DFT results

Task: estimate the GGA-PBEsol result for orthorhombic WPd2 (space group No. 71).
Answer: bulk elastic modulus 271 GPa

Q: What does r2SCAN meta-GGA give for rhombohedral Au3Ag2Sn (space group No. 155)?
A: The D_calc is 14.01 g/cc, the mean NN distance is 2.926 Å, the cell parameter a is 5.129 Å, the length of lattice vector c is 14.44 Å and the average Ag-site bond length (6 nearest neighbors) is 2.947 Å.

Task: estimate the GGA-PBEsol result for LiZnAsO4 (space group I-4) (remark: without LO-TO splitting).
Answer: highest optical phonon frequency at Γ 787 1/cm

Task: estimate the HSE06 hybrid DFT result for tetragonal Cs2GeCl5Br (space group No. 107) (+1.6% uniaxial strain along [110], other dimensions held) (remark: without LO-TO splitting).
Answer: highest optical phonon frequency at Γ 306 1/cm

Q: What does DFT-LDA give for orthorhombic Al2BP3 (space group No. 44) (+2.25% biaxial strain in the (001) plane)?
A: The energy difference ΔE with respect to the unstrained lattice is 9.052 meV atom⁻¹ and the mean in-plane stress σ∥ (positive = tensile) is 3.755 GPa.

Experimentally, HfO2 (amorphous) has a band gap of 5.7 eV (electron energy loss spectroscopy).
Task: estimate the HSE06 hybrid DFT result for ferroelectric orthorhombic hafnium oxide.
Answer: computed bandgap 6.01 eV

Q: What does r2SCAN meta-GGA give for rhombohedral In3GaP2Sb2 (space group No. 160) (+3.6% biaxial strain in the (0001) plane) (remark: without LO-TO splitting)?
A: The highest optical phonon frequency at Γ is 333 1/cm.

Task: estimate the GGA-PBEsol result for CdSnSb2 (space group I-42d).
Answer: volume 34.3 Å³/atom